Computed values

Task: estimate the HSE06 + SOC result for In0.1875Al0.0625Ga0.75N/Al0.375Ga0.625N, pseudomorphic on GaN(0001).
Answer: CBM of the second layer relative to the first layer 0.839 eV, calculated bandgap of the first layer 2.653 eV and calculated bandgap of the second layer 3.881 eV

Q: What does a dielectric-dependent hybrid + SOC give for NaNbO3/LaAlO3, pseudomorphic on LaAlO3(001) (remark: this method failed a lab check: barrier for electrons)?
A: The CBM of the second layer relative to the first layer is 2.236 eV.

Q: What does HSE06 + SOC give for In0.625Al0.375As/In0.5625Al0.4375As0.75Sb0.25, pseudomorphic on In0.5Ga0.5As(001)?
A: The CBM of the second layer relative to the first layer is 0.142 eV, the VBM of the first layer relative to the second layer is -0.308 eV, the calculated bandgap of the first layer is 1.154 eV and the calculated bandgap of the second layer is 0.988 eV.

Task: estimate the HSE06 + SOC result for Al0.25Ga0.75As/AlAs0.9375P0.0625, pseudomorphic on AlAs0.9375P0.0625(110).
Answer: CBM of the second layer relative to the first layer -0.106 eV, VBM of the first layer relative to the second layer 0.473 eV, calculated bandgap of the first layer 1.622 eV and calculated bandgap of the second layer 1.989 eV